Mn2Ru4Al3In3 (I4/mmm) | r²SCAN+rVV10 | mean density of states in a window of roughly ±0.4 eV centred on EF: 0.441 states/eV per atom | spin polarisation in the vicinity of the Fermi level: -27.86 % | highest spin magnetic moment among all atomic sites: 3.614 Bohr magnetons
LaCuZn2Ge (Fmm2) | hybrid DFT (HSE06) | mean density of states in a window of roughly ±0.4 eV centred on EF: 0.327 states/eV per atom
As4Se3O4 (Amm2) | DFT (r2SCAN) | mean density of states in a window of roughly ±0.4 eV centred on EF: 0.073 states/eV per atom
HfTaNi4Si4 (Cmmm) | MS0 | mean density of states in a window of roughly ±0.4 eV centred on EF: 0.523 states/eV per atom | mixing enthalpy with respect to I4/mmm HfNi2Si2 and I4/mmm TaNi2Si2: 5.972 meV atom⁻¹
Ti3Sn2S5Se5 (P3m1), at 8 GPa | OFR2 | mean density of states in a window of roughly ±0.4 eV centred on EF: 0.249 states/eV per atom
CaPdAu4 (Amm2) | DFT (LDA) | mean density of states in a window of roughly ±0.4 eV centred on EF: 0.282 states/eV per atom
Mg2PtRhCu4 (I4/mmm) | hybrid DFT (HSE06) | mean density of states in a window of roughly ±0.4 eV centred on EF: 0.215 states/eV per atom | highest zone-center phonon frequency of the computed cell: 319.0 1/cm | mixing enthalpy with respect to P4/mmm MgRhCu2 and P4/mmm MgPtCu2: -2.849 meV atom⁻¹
Sc3SnO (Pm-3m) | DFT-PBEsol | mean density of states in a window of roughly ±0.4 eV centred on EF: 0.946 states/eV per atom
HfTaGe (I4/mmm) | DFT (r2SCAN) | mean density of states in a window of roughly ±0.4 eV centred on EF: 0.420 states/eV per atom
hexagonal Ta2N (P-31m) | DFT (LDA) | mean density of states in a window of roughly ±0.4 eV centred on EF: 0.366 states/eV per atom
VTa4HfC6 (P-3m1) | HISS | mean density of states in a window of roughly ±0.4 eV centred on EF: 0.266 states/eV per atom
Ti2CoN (Cmcm) | HISS | mean density of states in a window of roughly ±0.4 eV centred on EF: 0.465 states/eV per atom
W2VMo3Cr2 (I4mm) | hybrid DFT (HSE06) | mean density of states in a window of roughly ±0.4 eV centred on EF: 0.404 states/eV per atom | shear modulus (VRH average): 134.5 GPa | Hill-averaged Young's modulus: 349.2 GPa | highest zone-center phonon frequency of the computed cell: 333.3 1/cm | mixing enthalpy with respect to P4mm WMo2Cr and P4mm WV2Cr: -37.43 meV atom⁻¹ | νH: 0.298
pyrite-type PtSb2 (Pa-3), -1.5% biaxial strain in the (001) plane | DFT-PBEsol | mean density of states in a window of roughly ±0.4 eV centred on EF: 0.167 states/eV per atom | energy relative to the unstrained structure: 8.684 meV atom⁻¹ | average of the two in-plane principal stresses (tension taken as positive): -4.271 GPa
Co5Al3 (Im-3m) | WC | mean density of states in a window of roughly ±0.4 eV centred on EF: 0.901 states/eV per atom | spin polarisation in the vicinity of the Fermi level: -33.17 % | highest spin magnetic moment among all atomic sites: 1.671 Bohr magnetons
Nb2Mo2Se5Te3 (P3m1) | rVV10 | mean density of states in a window of roughly ±0.4 eV centred on EF: 0.440 states/eV per atom | spin polarisation in the vicinity of the Fermi level: -4.49 % | highest spin magnetic moment among all atomic sites: 0.355 Bohr magnetons
CaAg2In (I4/mmm) | DFT (r2SCAN) | mean density of states in a window of roughly ±0.4 eV centred on EF: 0.397 states/eV per atom
Ba2Sr3Pd (C2/m) | DFT (LDA) | mean density of states in a window of roughly ±0.4 eV centred on EF: 1.062 states/eV per atom
Mg2Hg4S3Se3 (P2/m) | AM05 | mean density of states in a window of roughly ±0.4 eV centred on EF: 0.263 states/eV per atom
Sr8RuIr3 (Pm-3m), uniaxial [111] strain of -1% | hybrid DFT (HSE06) | mean density of states in a window of roughly ±0.4 eV centred on EF: 0.602 states/eV per atom | energy relative to the unstrained structure: 0.133 meV atom⁻¹ | uniaxial stress σ (positive in tension): -0.161 GPa
GaB2N2As (P3m1), using the GaB2N2P cell parameters | BEEF-vdW | mean density of states in a window of roughly ±0.4 eV centred on EF: 0.141 states/eV per atom
ScHfTi2Sb2 (I4mm) | optB88-vdW | mean density of states in a window of roughly ±0.4 eV centred on EF: 0.902 states/eV per atom
Sn2Si2Ge (R3m) | DFT-PBEsol | mean density of states in a window of roughly ±0.4 eV centred on EF: 0.085 states/eV per atom | highest zone-center phonon frequency of the computed cell: 394.1 1/cm | mixing enthalpy with respect to R3m Sn2Si3 and R3m Sn2Ge3: 10.47 meV atom⁻¹
Co6Zn3Si2Ge (Cmmm) | hybrid DFT (HSE06) | mean density of states in a window of roughly ±0.4 eV centred on EF: 0.358 states/eV per atom | shear modulus (VRH average): 95.77 GPa | Hill-averaged Young's modulus: 248.3 GPa | highest zone-center phonon frequency of the computed cell: 381.0 1/cm | mixing enthalpy with respect to P4/mmm Co2ZnSi and P4/mmm Co2ZnGe: 8.345 meV atom⁻¹ | νH: 0.296
Pd8CuAu (Cmmm) | optB88-vdW | mean density of states in a window of roughly ±0.4 eV centred on EF: 1.409 states/eV per atom
MnFeAl4 (P4/mmm) | PBEsol+SOC | mean density of states in a window of roughly ±0.4 eV centred on EF: 0.523 states/eV per atom | highest spin magnetic moment among all atomic sites: 1.081 Bohr magnetons | maximum absolute local orbital moment: 0.021 Bohr magnetons
Pt4AlGa3Ge4 (P-43m), uniaxial [001] strain of +2% | hybrid DFT (HSE06) | mean density of states in a window of roughly ±0.4 eV centred on EF: 0.252 states/eV per atom | energy relative to the unstrained structure: 1.153 meV atom⁻¹ | uniaxial stress σ (positive in tension): 1.058 GPa
Hf2Ti2BiSb (I4mm) | optB88-vdW | mean density of states in a window of roughly ±0.4 eV centred on EF: 0.784 states/eV per atom
MnFe3Al2 (Cmmm) | rVV10 | mean density of states in a window of roughly ±0.4 eV centred on EF: 1.086 states/eV per atom | spin polarisation in the vicinity of the Fermi level: 29.24 % | highest spin magnetic moment among all atomic sites: 1.576 Bohr magnetons
Y3AlHf2N4 (Cm) | rVV10 | mean density of states in a window of roughly ±0.4 eV centred on EF: 0.451 states/eV per atom | shear modulus (VRH average): 52.78 GPa | Hill-averaged Young's modulus: 137.8 GPa | highest zone-center phonon frequency of the computed cell: 549.0 1/cm | mixing enthalpy with respect to R-3m Al2HfN2 and R-3m Y2HfN2: 16.64 meV atom⁻¹ | νH: 0.305
La4Zn4Ge2InSn (Imm2) | optB88-vdW | mean density of states in a window of roughly ±0.4 eV centred on EF: 0.740 states/eV per atom
HfNb3Ti2N6 (P3m1) | DFT (r2SCAN) | mean density of states in a window of roughly ±0.4 eV centred on EF: 0.336 states/eV per atom